## VTiPb2O6 (I4mm)
r²SCAN+U results
bulk modulus: 70 GPa

## AlCoHgO4 (Imma)
GGA-PBE results
density: 7.51 g/cm³
energy above competing phases: 81 meV/atom
cohesive energy: 4.46 eV/atom

## pyrophyllite-1Tc (AlSi2O6H)
HSE06 results
calculated band gap: 7.62 eV

## CsRbF2 (Fd-3m)
r²SCAN results
density: 4.31 g/cm³
energy above competing phases: 6 meV/atom
cohesive energy: 3.65 eV/atom

## MgB2C2 (Pnnm)
GGA-PBEsol results
formation energy: -0.14 eV/atom

## NbYO4 (P2/c), gap: HSE06, wavelength: 589, thickness: 500
r²SCAN with independent particles and HSE06's gap, at long wavelengths results
long-wave refractive index by independent particles: 2.10
long-wave birefringence by independent particles: 0.125

## SnGa2Rh5 (Pbam)
r²SCAN results
remark: the crystal is unstable
energy to give off solid Ga: 0.76 eV per atom

## YCsO2 (P63/mmc)
HSE06 results
calculated band gap: 4.22 eV

## CoZnAs (P4/nmm)
r²SCAN results
volume: 14.1 Å³/atom

## LiMnCuGe (F-43m)
r²SCAN results
magnetic moment: 0.00 μB/atom

## AgTmSe2 (P212121)
r²SCAN results
remark: 4f moments left out
magnetic moment: 0.00 μB/atom

## Mn2LiOF3 (I4mm)
r²SCAN+U results
density: 3.97 g/cm³

## Fe3Mn2Ge2 (R3m)
GGA-PBE results
largest atomic moment: 2.53 μB
magnetisation: 0.02 T
size of the spin polarisation at Fermi level: 17 %
lead of parallel spins over the best other order: -6 meV per magnetic atom

## Cs3AuN6 (P4/nbm)
r²SCAN+rVV10 results
formation energy: -0.26 eV/atom

## FeBaF4 (Cmc21)
r²SCAN+U results
density: 4.88 g/cm³
energy above competing phases: -9 meV/atom
measured: density = 4.74 g/cm³

## SnBiNaS4 (P4122)
r²SCAN results
calculated band gap: 1.59 eV